First-principles data

Formula & Space group & Method & Remark & top zone-centre optical mode [cm-1] \\
\hline
NiO₂F & C222₁ & PET-OMat-S (machine-learned potential) & without LO-TO splitting & 1133 \\
CoMo₁₅ & Pm3̄m & EAM (force field) & without LO-TO splitting & 292 \\